{"formula": "non-crystalline InGaZnO₄ formed by cooling at 270 kelvin per picosecond", "case": "Zn atom (bonded to 4 O; 3.93 Å from the defect) (the higher in coupling of 2 such) at an O vacancy holding one H (charge +1; as H on metal; the missing O was bonded to 1 In, 1 Ga and 2 Zn; nearest metals Zn at 1.6 Å, In at 2.2 Å, Zn at 2.6 Å, Ga at 3.1 Å and In at 3.4 Å)", "xc": "HSE06 on r²SCAN geometries", "remark": "such values missed their lab check; a learned potential made the glass; includes a lasting rearrangement of the glass", "zinc-67 quadrupolar coupling C_Q [MHz]": 33.8}